DFT results

| Crystal | Space group | Theory | Gap slope with pressure [meV/GPa] | Calculated gap slope with log volume [eV] | Calculated least direct gap slope with log volume [eV] | Hydrostatic bulk modulus [GPa] | measured |
|---|---|---|---|---|---|---|---|
| C₇H₉LiO₉S | P1̄ | r2SCAN+rVV10 | 113 | -1.93 | -1.95 | 17.1 | - |
| fluorite-type barium dichloride | - | r2SCAN+rVV10 | 15.1 | -0.52 | -0.52 | 34.4 | BaCl2 (Pnma): bulk modulus = 47.2 GPa |